First-principles data

crystal; symmetry; theory; calculated band gap [eV]
TaTi2O6; P4_2/mnm; r²SCAN; 0.00